DFT results

1. Ca2MgZn4Al3 (C222): DFT-PBEsol density of states within about 0.4 eV of the Fermi level 0.426 states/eV per atom
2. SrLaRu2Ge2 (P4mm), Ga_Ge defect (site 1 of 2), 1/8 substitution: MVS density of states within about 0.4 eV of the Fermi level 0.597 states/eV per atom
3. RhAgTe4 (P2/m), neutral Te vacancy (4-fold site), 24-atom cell: DFT-PBEsol density of states within about 0.4 eV of the Fermi level 0.446 states/eV per atom
4. YSi3 (I4/mmm), Ti_Y defect (17-fold site), 1/8 substitution: HSEsol density of states within about 0.4 eV of the Fermi level 0.330 states/eV per atom
5. nitinol (TiNi) (Cmcm): mBEEF density of states within about 0.4 eV of the Fermi level 0.818 states/eV per atom
6. ZrTaSe4 (P-3m1), S_Se defect (next to 3 Ta), 1/16 substitution: vdW-DF3-opt1 density of states within about 0.4 eV of the Fermi level 0.386 states/eV per atom
7. Hf5Ge3 (P63/mcm), Ag_Hf defect (8-fold site), 1/20 substitution: vdW-DF density of states within about 0.4 eV of the Fermi level 0.534 states/eV per atom
8. NaCl-type ruthenium monohydride: DFT-PBEsol density of states within about 0.4 eV of the Fermi level 0.591 states/eV per atom
9. NiCo2Te4 (I41/amd), Ni_i^{×} defect, 28-atom simulation cell: DFT-PBEsol (remark: doubtful: it relaxed to a cell whose proportions differ from the given one's by over 8%) density of states within about 0.4 eV of the Fermi level 0.415 states/eV per atom
10. Fe2CoGe (F-43m): DFT (r2SCAN) density of states within about 0.4 eV of the Fermi level 0.575 states/eV per atom, spin polarisation near the Fermi level -24.44 %, largest spin moment on one atom 2.799 μB
11. Sr2RhPtN (P4/mmm), As_N defect, 1/6 substitution: DFT-PBEsol density of states within about 0.4 eV of the Fermi level 0.436 states/eV per atom
12. Hf10In3Sb3 (P-62m): r2SCAN+SOC density of states within about 0.4 eV of the Fermi level 0.589 states/eV per atom